Calculated properties

PBEsol predicts that HfGeSi2O8 in I-4m2 (-1% biaxial strain in the (001) plane) has an atomic volume of 10 Å³ per atom. GFN1-xTB (tight binding) predicts that CSi3 in P-4m2 (+1.5% [100]/[001] shear strain) has a calculated band gap of 0.0 eV. HSE06 gives ScGaSb2 in P3m1 (using the AlGaSb2 cell parameters) a calculated band gap of 1.3 eV. HSE06@PBE predicts that AlBN2 in P-6m2 (at 8 GPa) has a calculated minimum direct band gap of 3.276 eV. MACE-MPA-0 (machine-learned potential) gives Pb2TiMnO6 in P4/mmm (ε_biax = -1% in the (001) plane) an elastic strain energy of 2.173 meV atom⁻¹ and an avg. in-plane stress (+ = tension) of -2.861 GPa. PBE predicts that NbMoAl4 in F222 (at 5 GPa) has a lattice parameter along the a axis of 4.980 angstrom, a lattice parameter b of 8.296 angstrom, a c lattice constant of 9.043 angstrom, a mass density of 5.276 g cm⁻³, a mean distance to the closest neighbouring atom of 2.671 angstrom and a shortest Mo nearest-neighbour distance of 2.671 angstrom. PET-OMAD-S (machine-learned potential) predicts that Ag2Cd in I4/mmm (+1.5% biaxial strain in the (001) plane) has an elastic strain energy of 0.962 meV atom⁻¹ and an avg. in-plane stress (+ = tension) of 0.639 GPa. PBE predicts that a sheet of HfPtSSe3 (remark: doubtful) has an electron affinity (EA) of 4.8 eV.